Computed values

crystal; space group; method; remark; formation energy from the elements [eV atom⁻¹]
Pd9Pb2Ge; P-3m1; r²SCAN; -; -0.31
Zn3CdS2Se2; Cmm2; PBEsol; -; -0.68
SnCd2O4; Fddd; LDA; doubtful: it includes the strain energy of another functional's geometry; -1.41
NiCu3Ti2; Cmmm; HSE06; -; 0.06
Fe3Pt2PdNi6; Pmm2; SevenNet-0 (machine-learned potential); -; -0.05
MgBe7S5Se3; P3m1; r2SCAN+rVV10; -; -1.15
TlCsSe; P4/nmm; SevenNet-0 (machine-learned potential); doubtful: it relaxed to a cell whose proportions differ from the given one's by over 8%; -0.82
C4H4GaI3N2; P-1; r2SCAN+D3(BJ); -; -0.27
SrLaFe2O5; P4/mmm; r2SCAN+rVV10; -; -2.54
SnY2; P4/nmm; PET-MAD-S 1.6 (machine-learned potential); -; -0.72
GaIn3Se3S; Cm; r2SCAN+D3(BJ); -; -0.68
C10H8Br2Cl2N2Pt; P-1; rev-vdW-DF2; doubtful: it includes the strain energy of another functional's geometry; -0.11